First-principles data

r²SCAN predicts that NaZnGa3As2Se2 in P3m1, No. 156 (temperature: 300) has a lattice thermal conductivity along c at 300 K by the Boltzmann equation in r2SCAN of 1.36 W/(m K). r²SCAN predicts that chalcopyrite CuBSe2 (temperature: 300) has a lattice thermal conductivity along c at 300 K by the Boltzmann equation in r2SCAN of 7.91 W/(m K). r²SCAN predicts that Sr3Hg3Sb4 in I-43d, No. 220 (temperature: 300) has a lattice thermal conductivity along c at 300 K by the Boltzmann equation in r2SCAN of 0.43 W/(m K). r²SCAN predicts that Cs2NaLiHfO4 in P-1, No. 2 (temperature: 300) has a lattice thermal conductivity along c at 300 K by the Boltzmann equation in r2SCAN of 0.69 W/(m K). r²SCAN gives Ni3GeO8 in R-3m (temperature: 300) a lattice thermal conductivity along c at 300 K by the Boltzmann equation in r2SCAN of 61.42 W/(m K) and a rise in the lattice thermal conductivity in r2SCAN at 300 K with one isotope of each element of 7.2 %. r2SCAN+rVV10 predicts that Ge2SeS in Pmc2_1, No. 26 (temperature: 300) has a lattice thermal conductivity along c at 300 K by the Boltzmann equation in r2SCAN of 1.59 W/(m K). r²SCAN gives RbKSnSi3As6 in C2/c, No. 15 (temperature: 300) a lattice thermal conductivity along c at 300 K by the Boltzmann equation in r2SCAN of 0.26 W/(m K). r²SCAN gives Ag2ZnSnO4 in P2/m, No. 10 (temperature: 300, grain: 50) a lattice thermal conductivity along c at 300 K by the Boltzmann equation in r2SCAN of 16.06 W/(m K) and a share of the lattice thermal conductivity in r2SCAN at 300 K that is left in grains of 50 nm of 47 %. r2SCAN+rVV10 predicts that chalcopyrite MgSiP2 in I-42d (temperature: 300) has a lattice thermal conductivity along c at 300 K by the Boltzmann equation in r2SCAN of 24.82 W/(m K). r²SCAN gives InGaTeO6 in P312 (temperature: 300) a lattice thermal conductivity along c at 300 K by the Boltzmann equation in r2SCAN of 13.81 W/(m K). r2SCAN+rVV10 gives CsSbTeSe3 in P-1, No. 2 (temperature: 300) a lattice thermal conductivity along c at 300 K by the Boltzmann equation in r2SCAN of 0.39 W/(m K). r²SCAN predicts that RbGaSi7Te12 in P1, No. 1 (temperature: 300) has a lattice thermal conductivity along c at 300 K by the Boltzmann equation in r2SCAN of 0.22 W/(m K). r²SCAN gives Cs2SnSi3As6 in C2/c, No. 15 (temperature: 300) a lattice thermal conductivity along c at 300 K by the Boltzmann equation in r2SCAN of 0.38 W/(m K). r2SCAN+rVV10 gives ZrBr2 in R-3m, No. 166 (temperature: 300) a lattice thermal conductivity along c at 300 K by the Boltzmann equation in r2SCAN of 1.27 W/(m K). r²SCAN gives PbLuBi3Si3O13 in P6_3, No. 173 (temperature: 300) a lattice thermal conductivity along c at 300 K by the Boltzmann equation in r2SCAN of 1.45 W/(m K). r²SCAN gives BaMgCdSb2 in Pnma, No. 62 (temperature: 300) a lattice thermal conductivity along c at 300 K by the Boltzmann equation in r2SCAN of 0.71 W/(m K). r²SCAN predicts that Ru2ZnIn4Sn in P4_2/m, No. 84 (temperature: 300) has a lattice thermal conductivity along c at 300 K by the Boltzmann equation in r2SCAN of 3.12 W/(m K). r2SCAN+rVV10 predicts that LiGaGe2Si5As2 in P31m, No. 157 (temperature: 300) has a lattice thermal conductivity along c at 300 K by the Boltzmann equation in r2SCAN of 2.13 W/(m K). r²SCAN gives Ba2SrAu2Al2O5 in I2_12_12_1, No. 24 (temperature: 300) a lattice thermal conductivity along c at 300 K by the Boltzmann equation in r2SCAN of 0.78 W/(m K). r²SCAN gives Cu2GeO3 in C2/m, No. 12 (temperature: 300) a lattice thermal conductivity along c at 300 K by the Boltzmann equation in r2SCAN of 7.10 W/(m K). r2SCAN+rVV10 predicts that Ag2AuTaTe4 in P-42m, No. 111 (temperature: 300) has a lattice thermal conductivity along c at 300 K by the Boltzmann equation in r2SCAN of 2.67 W/(m K). r²SCAN gives AlF3 in P6322 (temperature: 300) a lattice thermal conductivity along c at 300 K by the Boltzmann equation in r2SCAN of 32.05 W/(m K). Experimentally, AlF3 (phase not stated) has a thermal conductivity of 0.31 W/(m K) (cross-plane, 0.194-0.544 um film on sapphire). r²SCAN gives Mg2GeO4 in Fd-3m (temperature: 300) a lattice thermal conductivity along c at 300 K by the Boltzmann equation in r2SCAN of 34.28 W/(m K). r2SCAN+rVV10 predicts that AlSb in F-43m (temperature: 300) has a lattice thermal conductivity along c at 300 K by the Boltzmann equation in r2SCAN of 56.25 W/(m K). Experimentally, it has a thermal conductivity of 57 W/(m K) (zincblende, 298 K).